First-principles data

Crystal & Case & Functional & Remark & Result \\
\hline
amorphous Ta$_{2}$O$_{5}$ with 4.7 OH per 100 Å² of surface & reaction Ru(tmm)(CO)3 → Ru(tmm)(CO)2* + CO (Ru(tmm)(CO)3 = tricarbonyl(trimethylenemethane)ruthenium) at a full inhibitor layer of bis(dimethylamino)dimethylsilane (bound by SiMe2(NMe2)2 + H* → SiC4H12N* + C2H7N; 3.1 per nm²), less one molecule per cell,, A = 1.27 nm² per cell & r²SCAN+rVV10 & one patch of a glass that a learned potential made; other bonds change too; the slab has a lower form & transition-state Ru–O distance (reacting atoms) 2.91 Å; transition-state Ru–C distance (reacting atoms) 2.89 Å \\
amorphous Si$_{3}$N$_{4}$, surface groups: 4.3 NH$_{2}$/nm² + 4.3 NH/nm² & reaction [C2H3O2]* + Ru(acac)3 → acac* + [C2H3O2]Ru(acac)2 (Ru(acac)3 = tris(acetylacetonato)ruthenium) at a full inhibitor layer of acetic acid (bound by AcOH + NH2* → C2H3O2* + NH3; 4.3 per nm²), less one molecule per cell,, A = 1.16 nm² per cell & r²SCAN+rVV10 & one patch of a glass that a learned potential made; the slab has a lower form & shortest of 3 reacting Ru–O distances in the TS geometry 2.05 Å; transition-state Ru···O separation, maximum of 3 reacting pairs 3.17 Å; shorter of the two O-Si distances involved in the reaction at the transition state 1.84 Å; longer forming-or-breaking O-Si distance at the TS 2.27 Å \\
bare Ru(0001) & reaction RuO4 → RuO3* + O* at a full inhibitor layer of thiophene (bound by thiophene → C4H4S*; 2.5 per nm²), less one molecule per cell,, 1.57 nm² cell & r²SCAN+rVV10 & an unconfirmed saddle; other bonds change too & shorter of the two Ru-O distances involved in the reaction at the transition state 2.01 Å; longer forming-or-breaking Ru-O distance at the TS 2.35 Å \\
amorphous SiO$_{2}$ with 4.1 OH per 100 Å² of surface & reaction Ru(tmm)(CO)3 → Ru(tmm)(CO)2* + CO (Ru(tmm)(CO)3 = tricarbonyl(trimethylenemethane)ruthenium) at a full inhibitor layer of trimethoxy(phenyl)silane (bound by SiPh(OMe)3 + H* → SiC8H11O2* + CH4O; 2.1 per nm²), A = 1.45 nm² per cell & r²SCAN+rVV10 & one patch of a glass that a learned potential made; the slab has a lower form & transition-state Ru–O distance (reacting atoms) 2.71 Å; transition-state Ru–C distance (reacting atoms) 2.94 Å \\
bare Cu(111) & reaction RuO4 → RuO3* + O* at a full inhibitor layer of acetylacetone (enol) (bound by Hacac → C5H7O2* + ½ H2; 2.7 per nm²), less one molecule per cell,, 1.48 nm² cell & r²SCAN+rVV10 & - & transition-state Ru–O distance (reacting atoms) 2.63 Å; transition-state Ru–Cu distance (reacting atoms) 2.59 Å; transition-state O–Cu distance (reacting atoms) 1.88 Å \\
clean TiN(100) & reaction RuO4 → RuO3* + O* at a full inhibitor layer of CF3COOH (bound by CF3COOH → C2O2F3* + ½ H2; 5.6 per nm²), less one molecule per cell,, A = 1.78 nm² per cell & r²SCAN+rVV10 & - & transition-state Ru–O distance (reacting atoms) 2.66 Å; transition-state O–Ti distance (reacting atoms) 1.67 Å \\
amorphous HfO$_{2}$ with 6.7 OH per 100 Å² of surface & reaction [C5H7O2]* + Ru(tmm)(CO)3 → [C5H7O2]Ru(tmm)(CO)2* + CO (Ru(tmm)(CO)3 = tricarbonyl(trimethylenemethane)ruthenium) at a full inhibitor layer of acetylacetone (enol) (bound by Hacac + OH* → C5H7O2* + H2O; 3.3 per nm²), less one molecule per cell,, A = 1.19 nm² per cell & r²SCAN+rVV10 & an unconfirmed saddle; one patch of a glass that a learned potential made & transition-state Ru–O distance (reacting atoms) 2.65 Å; transition-state Ru–C distance (reacting atoms) 2.71 Å \\
hydroxylated monoclinic ZrO$_{2}$(-111) with 4.5 bridging OH nm⁻² & reaction Ru(tmm)(CO)3 → Ru(tmm)(CO)2* + CO (Ru(tmm)(CO)3 = tricarbonyl(trimethylenemethane)ruthenium) at a full inhibitor layer of butanethiol (bound by BuSH + OH* → C4H9S* + H2O; 3.0 per nm²), A = 1.33 nm² per cell & r²SCAN+rVV10 & an unconfirmed saddle & transition-state Ru–O distance (reacting atoms) 2.58 Å; transition-state Ru–C distance (reacting atoms) 2.71 Å \\